Simulation summary

1. the reaction Ni(acac)* → Ni* + acac* on Al/Ni-terminated NiAl(110) precovered with 6.4 O per nm², 0.94 nm² cell, acac: acetylacetonate: RPBE//rev-vdW-DF2 (remark: this method puts whole depositions too far uphill; the surface itself rearranges; the search may have missed a lower arrangement of the layer) reaction energy (each species adsorbed separately) 0.74 eV
2. TiN(111), with a full layer of NH in the places of the next N versus amorphous HfO2 with 6.7 OH per nm², initial uptake of MoO2Cl2 with no inhibitor, precursor at 10 Pa: transition-state theory on optB88-vdW//r2SCAN+rVV10 (no better than guessing on published processes) (remark: r2SCAN+rVV10 missed its lab check on sticking probabilities; first steps on ideal surfaces, not a film's selectivity; one patch of a glass that a learned potential made; the limits are for a further step that takes 1 s or no time; this approach missed its lab check on selectivity) lower limit of log10 of the uptake rate on NH-covered TiN over that on HfO2 (250 °C) -6.3, lower limit of log10 of the uptake rate on NH-covered TiN over that on HfO2 (400 °C) -5.9, lower limit of log10 of the uptake rate on NH-covered TiN over that on HfO2 (550 °C) -5.5, upper limit of log10 of the uptake rate on NH-covered TiN over that on HfO2 (250 °C) -2.3, upper limit of log10 of the uptake rate on NH-covered TiN over that on HfO2 (400 °C) -2.6, upper limit of log10 of the uptake rate on NH-covered TiN over that on HfO2 (550 °C) -2.8
3. one Co atom on free-standing monolayer h-BN with a Stone-Wales defect, at the transition state for passing through: r2SCAN+rVV10 (remark: the atom heals the defect) height above the sheet's mid-plane -2.25 Å, Bader charge of Co 0.23 e, Hirshfeld moment of Co 2.94 μB, net spin moment 3 μB, shortest Co-N distance 1.91 Å, deformation energy of the sheet 0.63 eV
4. amorphous In-Ga-Zn-O (In:Ga:Zn = 1:1:2), O atom (bonded to 1 In, 1 Ga and 1 Zn; 3.76 Å from the defect) at an O vacancy holding two H (charge 0; as two H on metals; the missing O was bonded to 2 In and 2 Zn; nearest metals Zn at 2.1 Å, Zn at 2.2 Å, In at 2.2 Å, In at 2.5 Å and Zn at 3.5 Å): r²SCAN (remark: such values missed their lab check; a learned potential made the glass) quadrupole coupling C_Q of ¹⁷O 5.71 MHz, field-gradient asymmetry η 0.40
5. w-SiC with a 180° domain wall on (314̄0), an IDB* with a kink every 3½ cells, whose step moves those kinks, at +4% biaxial strain across the polar axis: HSE06 on r2SCAN+rVV10 geometries (remark: not checked against measurements) wall energy 430 mJ/m², barrier for the whole wall to move one step 244.1 mJ/m²
6. a-Al₂O₃ slab with 7.2 surface OH per nm², reaction Mo(CO)6 → Mo(CO)5* + CO at a full inhibitor layer of CF3COOH (bound by CF3COOH + OH* → C2O2F3* + H2O; 3.6 per nm²), less one molecule per cell,, 1.11 nm² cell, gas at 10 Pa: transition-state theory on r2SCAN+rVV10 (remark: not checked against measurements; one patch of a glass that a learned potential made; the slab has a lower form; with estimated vibrations) log10 of the net rate per site in s⁻¹, ignoring competing reactions (150 °C) -8.4, log10 of the net rate per site in s⁻¹, ignoring competing reactions (250 °C) -6.7, log10 of the net rate per site in s⁻¹, ignoring competing reactions (350 °C) -5.5
7. pristine Ru(0001) compared to a-SiO₂ with a surface OH density of 4.1 per nm², initial uptake of (cyclopentadienyl)tris(dimethylamido)hafnium after the inhibitor butanal (100 Pa; a full layer wherever it stays), precursor at 10 Pa: transition-state theory on rev-vdW-DF2//r2SCAN+rVV10 (no better than guessing on published processes) (remark: this method missed its lab check on sticking probabilities; first steps on ideal surfaces, not a film's selectivity; one patch of a glass that a learned potential made; the slab has a lower form; this approach missed its lab check on selectivity; uptake on Ru(0001) may be too high) log10 of the uptake rate on Ru(0001) over that on SiO2 (150 °C) -16.3, log10 of the uptake rate on Ru(0001) over that on SiO2 (250 °C) -15.3, log10 of the uptake rate on Ru(0001) over that on SiO2 (350 °C) -14.5
8. Pca2₁ Hf₀.₅Zr₀.₅O₂ with 6.25% La on cation sites, compensated by vacancies on 1.56% of O sites, (001) film at -2% biaxial strain, one quasi-random Hf15Zr15La2O63 cell, uniform polarization reversal through the tetragonal structure: r2SCAN+rVV10 (remark: the tetragonal structure is distorted) mean travel of the anions relative to the cations 0.536 Å, effective charge of an anion over its travel -2.04 e
9. reaction Ti(CH3)2Cp2* → Ti(cyclo[CCHCHCHCH])(CH3)2(Cp)* + H* on Si-terminated C54-TiSi2(111) precovered with 17.6 Ti per nm², 1.82 nm² cell: RPBE//rev-vdW-DF2 (remark: the program warned about an electronic state; the barrier may be too low, as DFT didn't follow the whole path; the clean surface was searched harder than the layer; it binds differently on the clean surface) energy of the transition state less that on the clean surface, both relative to the gas -2.57 eV
10. hydrolysis of the Si-Si bond in SiH(SiH₃)F-SiH₃ (a cluster model of silicon) in aqueous solution, 3 further explicit waters, in pure water, associative path: r2SCAN-D4/SMD//B3LYP-D4 (remark: this method missed its lab check) Gibbs energy of the reactant complex relative to the separated reactants (25 °C) 17.6 kJ/mol, Gibbs energy of the intermediate relative to the separated reactants (adduct, 25 °C) 60.6 kJ/mol, Gibbs energy of the second transition state relative to the separated reactants (Si-Si breaks and 2 H transfers, 25 °C) 82.9 kJ/mol, Gibbs energy of the product complex relative to the separated reactants (25 °C) -78.8 kJ/mol
11. Pca2₁ Hf₀.₅Zr₀.₅O₂ with 6.25% Dy on cation sites, compensated by vacancies on 1.56% of O sites, stress-free, one quasi-random Hf15Zr15Dy2O63 cell, single domain, axis 1 the long one and 3 along the polarization as counted from fluorite: DFT-LDA (remark: not checked against measurements) elastic constant C11 394 GPa, elastic constant C22 388 GPa, elastic constant C33 377 GPa, elastic constant C23 133 GPa, elastic constant C13 133 GPa, elastic constant C12 166 GPa
12. wurtzite Al0.67Sc0.33N with Ga on 16.7% of the cation sites, (0001) film at 0% biaxial strain, one quasi-random Al24Sc16Ga8N48 cell, uniform polarization reversal through the layered hexagonal structure: GGA-PBEsol spontaneous polarization (half the charge switched along c) 111.8 μC/cm²
13. the aqueous cleavage of the Si-N bond of Si(NH2)3-NHSi(NH2)3 (a cluster model of silicon nitride) by HF2⁻, 3 further explicit waters, etchant at 1 mol/L, associative path: LC-ωPBE-D3(BJ)/SMD//B3LYP-D4 (remark: this method missed its lab check) Gibbs energy of the reactant complex relative to the separated reactants (25 °C) 9.4 kJ/mol, Gibbs energy of the first transition state relative to the separated reactants (Si-F forms, 25 °C) 25.1 kJ/mol, Gibbs energy of the first intermediate relative to the separated reactants (adduct, 25 °C) -27.9 kJ/mol, Gibbs energy of the second intermediate relative to the separated reactants (adduct, 25 °C) 21.8 kJ/mol, Gibbs energy of the third transition state relative to the separated reactants (H transfer, 25 °C) 25.1 kJ/mol, Gibbs energy of the third intermediate relative to the separated reactants (adduct, 25 °C) -0.2 kJ/mol
14. amorphous In-Ga-Zn-O (In:Ga:Zn = 1:3:2), 24 Zn atoms, defect-free, quenched sample 3: r²SCAN (remark: not checked against measurements; a learned potential made the glass) mean initial-state Zn 1s binding-energy shift (of the 15 bonded to 4 O, relative to the mean of all) -0.01 eV, mean initial-state Zn 1s binding-energy shift (of the 7 bonded to 5 O, relative to the mean of all) -0.15 eV
15. hydroxylated m-ZrO₂(1̄11) with 4.5 × 10¹⁴ bridging OH/cm², reaction C4H10O3P* + H2O → BuPO3H2 + OH* at a full inhibitor layer of butylphosphonic acid (bound by BuPO3H2 + OH* → PC4H10O3* + H2O; 4.5 per nm²), 1.33 nm² cell, gas at 10 Pa: transition-state theory on optB88-vdW//r2SCAN+rVV10 (remark: r2SCAN+rVV10 missed its lab check on layers' densities and losses; a higher saddle may lie on the way; the reference surface relaxed to a lower form) Arrhenius activation energy of the reaction from the adsorbed state (250 °C) 0.69 eV, log10 of the rate constant of the reaction from the adsorbed state in s⁻¹ (250 °C) 5.3, log10 of the reverse rate constant in s⁻¹ (250 °C) 13.0, log10 of the reaction probability per collision (250 °C) -13.8
16. wurtzite CdS, germanium at the cadmium position (GeCd): r2SCAN+rVV10 Bader charge of the Ge atom (defect charge +2) 1.46 e, Bader charge of the Ge atom (defect charge +1) 1.10 e, Bader charge of the Ge atom (defect charge 0) 0.91 e
17. an O vacancy in a stack of amorphous ZrO2 between TiN(001) electrodes, 2.3 Å from the electrode's outer plane at interface 2, at a site bonded to 1 Ti + 3 Zr, 8.6×10¹³ per cm²: LAK (remark: one site in one model; the defect moves or rebonds away from this site) number of Bader electrons that the electrode gains from the defect 1.64
18. a Si dangling bond (backed by two Si and one O) near the interface of HfSiO4 on Si(001), 0.6 Å into the Si from interface 2, the lower (001) face of Si against HfSiO4, total charge +1, reaction: Si-H + H in a bond of the channel → bare Si + H2: HSE (remark: one path at one site in one model; this method missed its lab check) forward barrier 1.65 eV, reverse barrier 0.88 eV, reaction energy (final less initial state) 0.77 eV
19. cleavage of free ZrCl₃(NSi₂H₆)⁺ into ZrCl₂(NSi₂H₆) and Cl with the charge retained on the Cl fragment: ωB97M-V//ωB97X-D3(BJ) (remark: not checked against measurements) dissociation energy at 0 K 8.45 eV
20. amorphous indium gallium oxide with an atomic In:Ga ratio of 1:1, O atom (neighbours Ga at 1.86 Å (which has 4 O), In at 2.12 Å (5 O), In at 2.24 Å (6 O), In at 2.59 Å (6 O)), defect-free, quenched sample 2, 1 eV broadening, energy scale calibrated to ZnO's measured peak: r2SCAN with a full core hole (remark: such values missed their lab check; a learned potential made the glass) onset of the O K-edge absorption (where the cross-section reaches 0.25 Mb) 532.00 eV, centroid of the O K-edge absorption (over 528 to 548 eV) 538.48 eV, peak energy of the O K-edge absorption (1st of 3 peaks) 533.3 eV, peak energy of the O K-edge absorption (2nd of 3 peaks) 537.5 eV, peak energy of the O K-edge absorption (3rd of 3 peaks) 546.2 eV
21. MoO₂Cl₂* → MoO₂Cl* + Cl* on the Si-terminated Mo₃Si(110) surface: RPBE//rev-vdW-DF2 (remark: it probably has a faster way to split; the top lies below the separated reactants or products) activation barrier from the adsorbed reactant -0.01 eV, energy of the transition state relative to the gas-phase reactant -0.98 eV
22. rutile TiO2 (space group P42/mnm), interstitial Co: r2SCAN with HSE06 band edges (remark: a lower state may be missing; such peaks were too low in GaN) emission peak if radiative (hole capture at charge +2) 1.28 eV
23. zircon-type HfSiO₄, oxygen–silicon divacancy (VO–VSi), charge -2, atom: Hf with 8 O at 1.99 to 2.69 Å, 2.6 Å from the defect: PBEsol ΔSCF on r2SCAN geometries (remark: such values missed their lab check, which had only other elements; the frozen core may make Hf's shifts 10 to 20% too large) core-level Hf 4f binding-energy shift (relative to the perfect crystal) -1.49 eV
24. amorphous In-Ga-Zn-O (In:Ga:Zn = 1:3:6), O atom (bonded to 2 Ga and 1 Zn; 3.44 Å from the defect) at an O vacancy holding one H (charge -1; as H on metal; the missing O was bonded to 1 In and 2 Zn; nearest metals Zn at 1.8 Å, In at 2.1 Å, Zn at 2.8 Å, Zn at 2.8 Å and Zn at 3.0 Å): LAK on r2SCAN geometries (remark: such values missed their lab check; a learned potential made the glass; it may ionize in a larger cell; metals trap two of the electrons, and in HSE06 such forms are almost never as stable as charge +1) quadrupole coupling C_Q of ¹⁷O 4.71 MHz
25. amorphous SiO2 with 4.1 OH per nm², O atom (in H2HfO2; bonded to H and Hf; one of 2 alike) of the adsorbed product of the step O-H* + O-Hf(OH)3* → (O)2Hf(OH)2* + H2O (earlier: HfCl4 binds at O-H and loses Cl as HCl, then H2O replaces the grafted group's Cl with OH, releasing HCl (three times)), coverage 0.69 per nm²: r2SCAN+rVV10 (remark: one small patch, and a learned potential made the glass; the surface is metastable, as it has a lower form; the product may have lower forms) bond length O-H 0.95 Å, bond length O-Hf 1.90 Å, height above the adsorbate-free surface's top heavy atom 2.2 Å
26. RuCl adsorbed on Ru(0001): rev-vdW-DF2 net Bader charge on the adsorbate -0.18 e, work function change on adsorption (one adsorbate per 1.02 nm²) 0.43 eV, highest harmonic wavenumber of the adsorbate 397 cm-1
27. HI(ads) on HfSi(210) (Si-term., b < c < a): optB88-vdW//rev-vdW-DF2 (remark: the same calculation in rev-vdW-DF2 missed its lab check) adsorption energy (negative if bound) -0.76 eV
28. amorphous InGaZnO4 (cooled at 270 K/ps), O atom (bonded to 2 In and 2 Zn; to 3 In and 1 Zn without the defect; 2.26 Å from the defect) at an O vacancy holding one H (charge +1; as H on metal; the missing O was bonded to 1 In and 3 Zn; nearest metals Zn at 1.9 Å, Zn at 2.3 Å, In at 2.6 Å, Zn at 2.9 Å and Ga at 3.2 Å): HSE06 on r2SCAN geometries (remark: such values missed their lab check; a learned potential made the glass; includes a lasting rearrangement of the glass) quadrupole coupling C_Q of ¹⁷O 2.77 MHz
29. MoCl5 adsorbed on Ir(111), with a quarter layer of O in fcc hollows (2×2), coverage 0.98 per nm², intact: r2SCAN+rVV10 (remark: not checked against measurements; at best metastable, as a reacted form is lower in r2SCAN+rVV10; a bond of the surface opens) adsorption energy (negative if bound) -3.32 eV
30. MoF* dissociation to Mo* and F* on the Mo(321) surface: rev-vdW-DF2 (remark: this method missed its lab check) activation barrier from the adsorbed reactant 0.36 eV
31. Cl-covered Si(001)-2×1, strained by −3.0% in its plane, reaction Sn (second layer) + Si (top layer) → Sn (top layer) + Si (second layer) (direct exchange between the top two layers; the two bonded atoms swap places directly, with no adatom or vacancy to help), 2.22 nm² cell: transition-state theory on r2SCAN+rVV10 (remark: not checked against measurements) log10 of the rate constant of crossing the barrier in s⁻¹ (400 °C) -4.5, log10 of the rate constant of crossing the barrier in s⁻¹ (600 °C) -0.3, log10 of the rate constant of crossing the barrier in s⁻¹ (800 °C) 2.3, log10 of the rate constant of crossing the barrier in s⁻¹ (1000 °C) 4.1
32. β-phase Si₃N₄(0001) with surface group densities of 6.0 nm⁻² (NH₂) and 6.0 nm⁻² (NH), reaction N-HfCl(NH2)2* + NH3 → N-Hf(NH2)3* + HCl (co-reactant's ligand exchange; following N-H* + HfCl4 → N-HfCl3* + HCl and then N-HfCl3* + NH3 → N-HfCl2(NH2)* + HCl and then N-HfCl2(NH2)* + NH3 → N-HfCl(NH2)2* + HCl; the grafted Hf is bonded to one N and three NH2 of the surface), 1.50 nm² cell: transition-state theory on RPBE//r2SCAN+rVV10 (remark: r2SCAN+rVV10 missed its lab check on barriers; the products lie above the transition state) log10 of the rate of crossing the barrier in s⁻¹ (from the gas at 1 Torr, per free site, 100 °C) -10.6, log10 of the rate of crossing the barrier in s⁻¹ (from the gas at 1 Torr, per free site, 200 °C) -7.9, log10 of the rate of crossing the barrier in s⁻¹ (from the gas at 1 Torr, per free site, 300 °C) -6.1, log10 of the rate of crossing the barrier in s⁻¹ (from the gas at 1 Torr, per free site, 400 °C) -4.8, log10 of the rate constant of crossing the barrier in s⁻¹ (from the adsorbed state, 100 °C) -2.4